Calculated properties

| compound | symmetry | case | method | remark | result |
|---|---|---|---|---|---|
| Ti3Co2PtSi3 | Cm | - | r2SCAN | - | lattice constant a 13.09 Å; lattice constant b 3.854 Å; lattice constant c 5.361 Å; density 6.768 g/cm³; mean distance to the nearest neighbour 2.361 Å; β of the conventional cell 101.0 ° |
| SmYCo | Immm | - | PBEsol | doubtful | lattice constant a 3.676 Å; lattice constant b 6.825 Å; lattice constant c 11.68 Å; density 6.762 g/cm³; mean distance to the nearest neighbour 2.602 Å; shortest distance from Y to its first shell of neighbours 2.754 Å |
| V3FeCP2 | P-62m | - | PBE | - | lattice constant a 9.347 Å; lattice constant c 3.168 Å |
| HfV2Ta6C6 | Immm | -1.2% biaxial strain in the (010) plane | r2SCAN | - | lattice constant a 4.379 Å; lattice constant b 9.258 Å; lattice constant c 9.193 Å; density 12.81 g/cm³; mean distance to the nearest neighbour 2.106 Å; shortest distance from Hf to its first shell of neighbours 2.203 Å |